Computed values

Crystal, Space group, Case, Theory, Remark, Result
amorphous InGaZnO4, -, metal atom (of those within 4 Å) whose 1s level changes most at an O vacancy (charge +2), LAK on r²SCAN geometries, such values missed their lab check; a learned potential made the glass; some sites include a lasting rearrangement of the glass, average magnitude of C_Q(⁷¹Ga) over 11 such Ga sites 31.6 MHz; minimum magnitude of C_Q(⁷¹Ga) over 11 such Ga sites 10.4 MHz; upper end of the range of unsigned ⁷¹Ga quadrupole couplings C_Q at 11 such gallium sites 66.2 MHz; 1σ variability of the ⁷¹Ga QCC magnitude (C_Q) among 11 Ga sites 21.2 MHz
orthorhombic CaSi, Cmcm, Ca self-interstitial, r²SCAN + transition-state theory with r²SCAN vibrations, this method missed its lab check on diffusion in compounds; uses lower magnetic states in which it wasn't relaxed, "log₁₀ of the defect's own diffusivity parallel to a (cm²/s, not multiplied by defect concentration) at 300 °C -8.4"
TiO2 in the rutile structure, -, "(101) film strained 50% of the way to the lattice of WO2, space group P1, the ideal rutile cell's axes", DFT (PBEsol), not checked against measurements; undoped rutile TiO2 comes out much too soft, polar displacement parallel to a averaged over titanium sites 0.001 angstrom; mean polar displacement Δ_Ti along b 0.001 angstrom; mean Ti polar displacement along the c axis 0.001 angstrom; ionic dipole moment per unit volume from formal charges 0.3 μC/cm2
Si dangling bond (backed by two Ge and one O) with As in place of the Si near the interface of HfO2/SiO2 on Si0.75Ge0.25(001) strained to Si, -, "depth 0.4 Å in Si0.75Ge0.25, interface 4 = lower (001) Si0.75Ge0.25 face meeting SiO2", DFT (r2SCAN), one site in one model; shallow levels aren't counted, stable charge state q for EF anywhere in the Si0.75Ge0.25 band gap 0.00 e
bare Ru(0001), -, "HfI4 adsorbed on a full inhibitor layer of acetylacetone (enol) (bound by Hacac → C5H7O2* + ½ H2; 2.5 per nm²), 1.57 nm² cell", transition-state theory on r²SCAN+rVV10, not checked against measurements; with estimated vibrations, Arrhenius desorption activation energy of the intact molecule at 250 °C 0.65 eV; log10(A_des / s⁻¹) for molecular desorption at 250 °C 17.8; log10 of the molecular desorption rate constant in s⁻¹ at 150 °C 10.0; log10 of the molecular desorption rate constant in s⁻¹ at 250 °C 11.5; log10 of the molecular desorption rate constant in s⁻¹ at 350 °C 12.5
"amorphous Si3N4 with 4.3 NH2 and 4.3 NH per nm², carrying the product of RuO4 → RuO4* (with new covalent bonds)", -, "reaction RuO2(μ-O)2* + H2 → RuHO(OH)(μ-O)2*, 10 Pa gas pressure, 1.16 nm² cell", transition-state theory on HSE06-D3(BJ)//r²SCAN+rVV10, "not checked against measurements; a spin crossing wasn't calculated; its edge-sharing tetrahedra may be unusually reactive; one patch of a glass that a learned potential made; the precursor's own reaction is doubtful; the product can fall back, so it assumes a further step that takes 1 s; the slab has a lower form; with estimated vibrations", "log10 of the net rate per site in s⁻¹ at 150 °C, ignoring competing reactions -10.9; log10 of the net rate per site in s⁻¹ at 250 °C, ignoring competing reactions -10.9; log10 of the net rate per site in s⁻¹ at 350 °C, ignoring competing reactions -10.9; log10 of the net rate per site in s⁻¹ at 450 °C, ignoring competing reactions -10.9"
the gas-phase reaction MoHF5 → MoF4 + HF, -, -, CCSD(T)//PBE0-D3(BJ), not checked against measurements, ΔH_rxn at 298 K -59.5 kJ mol⁻¹
a-Ta2O5 (4.7 OH/nm²), -, "reaction O-H* + HfCl4 → O-HfCl3* + HCl at a full inhibitor layer of trimethoxy(propyl)silane (bound by Si(nPr)(OMe)3 + H* → SiC5H13O2* + CH4O; 1.6 per nm²), 10 Pa gas pressure, 1.27 nm² cell", transition-state theory on rev-vdW-DF2//r²SCAN+rVV10, not checked against measurements; one patch of a glass that a learned potential made; the slab has a lower form; with estimated vibrations, "Arrhenius activation energy of the reaction from the adsorbed state at 250 °C 0.68 eV; log10[k(250 °C)/s⁻¹] for the adsorbed precursor state reacting 6.5; base-10 logarithm of the reverse rate coefficient in s⁻¹ at 250 °C 9.6; Arrhenius activation energy of the gaseous product's desorption step, 250 °C 0.29 eV; common logarithm of k_des in s⁻¹ for the volatile product at 250 °C 12.7; log10 of the reaction probability at 250 °C 0.0"
surface obtained by adsorbing 9.3 HF per nm² on the bare (111) face of bixbyite-structured Y2O3, -, "removal of one surface atom as YF3(g), 1.94 nm² supercell", r²SCAN+rVV10, "not checked against measurements; a rebuilt layer, which a real surface needn't reach; an upper bound", "removal energy at the easiest site found, with any ligands taken from the surface 5.51 eV"
substitutional F on the O site in amorphous Ga-Zn-O (Ga:Zn = 2:1), -, "+1 charge state, F as fluoride coordinated to two Ga atoms at 1.89 and 1.95 Å", DFT (r2SCAN), a learned potential made the glass, "highest defect-mode frequency in the harmonic, fixed-host approximation 455 cm-1; atoms-in-molecules (AIM) charge on that fluorine atom -0.77 e"
GaAs, -, "Mn_i migration, path: the lowest for long-range travel, charge +2", DFT (PBEsol), the same calculation in r2SCAN missed its lab check, "migration volume (positive if pressure raises the barrier) 4.1 Å^3; rate of change of the diffusion barrier with equibiaxial tensile strain in the (001) plane -20 meV/%; min. dE_m/dε over orientations (uniaxial stress ∥ [110], tensile ε > 0) -13 meV/%; maximum strain derivative of the migration barrier over orientations, uniaxial stress along [110] (tensile strain positive) -6 meV/%"
Cl on O's site in amorphous In-Ga-Zn oxide (In:Ga:Zn = 1:3:6), -, mean over sites, hybrid DFT (HSE06), a learned potential made the glass; not checked against measurements, "ΔE for filling V_O with ½Cl2 (q = 0 → +1, EF = E_CBM, negative if favorable) -1.68 eV; ΔE for filling V_O with ½Cl2 (q = +2 → +1, EF = E_CBM, negative if favorable) -2.23 eV"
monoclinic ZrO2, P2_1/c, "Cr-for-Zr substitution, energetically preferred configuration in each charge state", DD-r²SCAN, the supercell may bias an open shell's anisotropy; not checked against measurements, "algebraically smallest eigenvalue of Pij, the elastic dipole tensor, in the -2 charge state with EF at the valence-band edge (positive if the crystal expands) -0.5 eV; middle eigenvalue of the elastic dipole tensor, charge state -2, EF at the valence band maximum (positive for lattice expansion) 4.4 eV; largest elastic dipole eigenvalue at charge -2, Fermi energy at the valence-band maximum (positive if the lattice expands) 10.4 eV"
clean Cu(111), -, "RuO4 adsorbed on a full inhibitor layer of iodoethane (bound by EtI → C2H5* + I*; 2.7 per nm²), 10 Pa gas pressure, 1.48 nm² cell", transition-state theory on r²SCAN+rVV10, not checked against measurements; with estimated vibrations, "log10(equilibrium coverage) of the molecularly adsorbed species at 250 °C, as a fraction of sites and with reactions neglected 0.0"
monoclinic (P21/c) ZrO2 with Y on 6.25% of the cation sites and compensating vacancies on 1.56% of the O sites, -, "clamped to the polar phase's (111) plane at +2% biaxial strain, in its own lowest orientation, one quasi-random Zr30Y2O63 cell", r²SCAN+rVV10, -, effective coordination number around Y 6.8; average bond length of Y 2.267 angstrom; effective coordination number around Zr 6.6; average bond length of Zr 2.136 angstrom; effective coordination number around O 3.3; average bond length of O 2.139 angstrom
amorphous In-Zn oxide (In:Zn = 2:1), -, "12 O atoms (those within 4 Å of the defect) at an O vacancy (charge +2; the missing O was bonded to 3 In; nearest metals In at 2.2 Å, In at 2.4 Å, In at 2.6 Å, In at 3.2 Å and Zn at 3.3 Å)", DFT (r2SCAN), "not checked against measurements; a learned potential made the glass; without the cell's charged background, about 0.2 eV higher per unit of positive charge", "mean O 1s ΔBE (initial state, same atoms, defective minus defect-free) 0.19 eV"
polar orthorhombic Hf0.5Zr0.5O2 (space group Pca2_1) with 12.5% of the cations replaced by Y and 12.5% by Ta, -, "σ = 0, Hf12Zr12Y4Ta4O64 SQS (one configuration), homogeneous P reversal through Pbcm, O anions traversing the metal planes", r²SCAN+rVV10, -, anion switching displacement relative to the cations (mean) 0.703 angstrom; path-averaged dynamical charge of the anion -2.03 e
Al on the Ni site at the (110) twin boundary in MnP-type NiSi, -, "solute swapped for a Ni atom 2.9 Å from the plane of the boundary, one per 0.68 nm² of boundary area", DFT (r2SCAN), not checked against measurements, impurity segregation energy with respect to a substitutional lattice site in bulk NiSi (negative if bound) -0.21 eV
"F-covered monoclinic HfO2(-111), 18.3 F atoms/nm²", -, "ligand transfer F* + SiHCl(CH3)2 → Cl* + SiHF(CH3)2, which hands Cl to a top Hf atom (originally bonded to 5 F and 3 O), 1.31 nm² supercell", HSE06-D3(BJ)//r²SCAN+rVV10, "not checked against measurements; the starting site has a lower form; the surface is metastable, as it has a lower form", "adsorption energy before reaction (negative if bound) -0.80 eV; reaction energy before product desorption, relative to the separated reactants 0.40 eV"
the gas-phase reaction Ta(OtBu)5 → Ta(OH)(OtBu)4 + Me2C=CH2, -, -, ωB97M-V//PBE0-D3(BJ), not checked against measurements, ΔH_rxn at 298 K 67.0 kJ mol⁻¹; ΔG_rxn at 298 K and 1 bar 6 kJ mol⁻¹; ΔG_rxn at 500 K and 1 bar -37 kJ mol⁻¹; ΔG_rxn at 700 K and 1 bar -80 kJ mol⁻¹
the reaction CH2OH* → CHOH* + H* on Ru/Si-terminated CsCl-type RuSi(110), -, -, harmonic transition-state theory on rev-vdW-DF2, this method missed its lab check on barriers, "log10 of the forward rate constant in s⁻¹ at 200 °C 7.5; log10 of the forward rate constant in s⁻¹ at 300 °C 8.5; log10 of the forward rate constant in s⁻¹ at 400 °C 9.2; common logarithm of the rate constant of the back reaction in s⁻¹ per site, at 300 °C and unit coverages 7.5"
CH3OH adsorbed on Ir(211), -, -, rev-vdW-DF2, -, nearest-neighbour O_ads–Ir_surf distance 2.21 angstrom; longest carbon-hydrogen bond length in the adsorbate 1.10 angstrom; intramolecular C–O bond length of the adsorbed species 1.46 angstrom; intramolecular O–H bond length of the adsorbed species 0.99 angstrom
the gas-phase dissociation MgEt(NH2)⁺ → Mg(NH2)⁺ + C2H5, -, -, ωB97M-V//ωB97X-D3(BJ), not checked against measurements, 0 K dissociation energy 1.40 eV
"pyridine adsorbed on fluorinated bixbyite In2O3(111), with 3.4 bridging F per nm²", -, "adsorbed without dissociation, 0.56/nm²", RPBE-D3//r²SCAN+rVV10, not checked against measurements, binding energy to the surface (negative if bound) -1.17 eV
gas-phase reaction Sb(NHtBu)3 → Sb(NH2)(NHtBu)2 + Me2C=CH2, -, -, ωB97M-V//PBE0-D3(BJ), not checked against measurements, ΔH_rxn at 298 K 62.4 kJ mol⁻¹; ΔG_rxn at 298 K and 1 bar 5 kJ mol⁻¹; ΔG_rxn at 500 K and 1 bar -37 kJ mol⁻¹; ΔG_rxn at 700 K and 1 bar -78 kJ mol⁻¹
Ge–F cleavage of [GeF4-F]⁻(aq) by OH⁻(aq), -, "microsolvated by 3 extra waters, 1 mol/L etchant, associative route", ωB97M-V/SMD//B3LYP-D4, this method missed its lab check; continuum solvation is poor at so high a charge, "ΔG‡(25 °C, largest rise from reactants or any earlier minimum) 61.4 kJ mol⁻¹; lg(k/s⁻¹) per bond from Eyring theory at 25 °C and c(etchant) = 1 mol/L 2.0"
bare W(110), -, "reaction HfCp(OMe)3 → Hf(C5H5)(OMe)2* + OMe* (HfCp(OMe)3 = (cyclopentadienyl)trimethoxohafnium) at a full inhibitor layer of bis(dimethylamino)dimethylsilane (bound by SiMe2(NMe2)2 → SiC4H12N* + C2H6N*; 1.3 per nm²), 1.48 nm² cell, gas at 10 Pa", transition-state theory on rev-vdW-DF2//r²SCAN+rVV10, "not checked against measurements; a spectator ligand has slipped on or left its metal; an unconfirmed saddle; the inhibitors move aside, over an unknown barrier; with estimated vibrations", log10[k(250 °C)/s⁻¹] for the adsorbed precursor state reacting -13.0
AlN, -, "C-for-Al substitution, charge +2, spin 1/2, about Cs symmetry, nucleus: N with 3 Al at 1.88 to 1.90 Å, with the most spin", hybrid DFT (HSE06), -, isotropic hyperfine parameter A_iso of ¹⁴N 24.4 MHz; b(¹⁴N) in A∥ = a + 2b 37.6 MHz; ¹⁴N nuclear quadrupole coupling constant 5.83 MHz; electric field gradient asymmetry parameter 0.04; Voronoi spin population of the atom 0.831 electrons; PAW-sphere s spin population of the atom 0.019 electrons
a-Al2O3 (7.2 OH/nm²), -, "Mo(C6H6)2 adsorbed on a full inhibitor layer of acetic acid (bound by AcOH + OH* → C2H3O2* + H2O; 5.4 per nm²), less one molecule per cell,, surface cell area 1.11 nm²", transition-state theory on rev-vdW-DF2//r²SCAN+rVV10, not checked against measurements; a structure isn't fully relaxed; one patch of a glass that a learned potential made; the reference layer relaxed to a lower form; the slab has a lower form; with estimated vibrations, Arrhenius desorption activation energy of the intact molecule at 250 °C 0.51 eV; log10 of the molecular desorption rate constant in s⁻¹ at 150 °C 10.4; log10 of the molecular desorption rate constant in s⁻¹ at 250 °C 11.6; log10 of the molecular desorption rate constant in s⁻¹ at 350 °C 12.3
layer of O adatoms on the Al-terminated (110) surface of Al3Ti, -, supercell area of 1.4 nm², rev-vdW-DF2, not checked against measurements; lies above a mixture of thinner and denser layers in rev-vdW-DF2, "adlayer formation energy per adsorbate at 2.1/nm², with gas-phase O2 as the reference state -4.32 eV; adlayer formation energy per adsorbate at 4.3/nm², with gas-phase O2 as the reference state -4.21 eV; adlayer formation energy per adsorbate at 6.4/nm², with gas-phase O2 as the reference state -4.19 eV"
Mo(acac)3* on the Mo(110) surface, -, acac: acetylacetonate, rev-vdW-DF2, -, change in zero-point energy upon adsorption -0.19 eV; net QTAIM charge on the adsorbate -2.55 e; adsorption-induced work function change at a coverage of one adsorbate per 1.75 nm² -1.42 eV; highest harmonic vibrational frequency of the adsorbate 3109 cm-1
Hf(NMe2)4/Ta(110), -, "adsorbed without dissociation, 0.81/nm²", r²SCAN+rVV10, -, "shortest interfacial C-Ta bond, adsorbate C to substrate Ta 2.83 angstrom; shortest interfacial N-Ta bond, adsorbate N to substrate Ta 2.27 angstrom; largest adsorption-induced change in Hf-N bond length 0.142 angstrom; largest adsorption-induced change in C-N bond length 0.032 angstrom; largest adsorption-induced change in C-H bond length 0.019 angstrom"